Ta2Mg5CaO2N6 [Pm] | r²SCAN | formation energy: -1.6 eV/atom
Bi5Ti3Rb [P6/mmm] | r2SCAN+rVV10 | shear modulus: 15 GPa | Young's modulus: 39 GPa
BeTaSi(20-23) surface [P63/mmc] | r²SCAN | surface energy: 1.6 J/m2
Ag2AuTaTe4 [P-42m], temperature: 600, bands: hse06, carriers: holes, doping: 19 | phonons at Γ and the response to a field (r2SCAN+rVV10) | static permittivity, as AMSET was given it: 8.1 | polar phonon's effective energy: 12 meV
Sr2SnO4 (distrontium stannate) [P-62m] | r²SCAN | shear modulus: 58 GPa | Young's modulus: 150 GPa
Sn5PtBiLu5O21 [P-3m1] | r²SCAN | density: 8.91 g/cm³ | cohesive energy: 5.70 eV/atom
CuNi2Ba2 [P63mc] | linear response in r2SCAN | electron-phonon coupling λ in r2SCAN, with any correction for spin-orbit coupling: 0.27
CuGeO3 (copper metagermanate) [Pnma] | r2SCAN+U | density: 5.43 g/cm³ | energy above competing phases: 111 meV/atom [measured: CuGeO3 (Pmma): density 5.11 g/cm³]
ZnLi4P2 [Cc] | r2SCAN+rVV10, quasi-harmonic to first order | thermal pressure coefficient at 300 K by r2SCAN: 3.51 MPa/K | mean Grüneisen parameter at 300 K by r2SCAN: 1.42 | mean linear thermal expansion at 300 K by r2SCAN: 23.3 10⁻⁶/K
Ba3P [R-3m] | r2SCAN+rVV10 | spin polarisation of the current, negative for the minority spin: 0.00 % | root-mean-square Fermi velocity: 1.82 10⁵ m/s | lowest plasma frequency of any direction: 0.06 eV | resistivity times mean free path: 409.8 10⁻¹⁶ Ω m² | resistivity times mean free path, along the best axis: 276.1 10⁻¹⁶ Ω m² | plasma frequency along a: 0.60 eV
Au5Ac [P6/mmm] | r²SCAN | magnetic moment: 0.0 μB/atom
Cu2BaO4 [I41/a] | r2SCANh | volume: 13 Å³/atom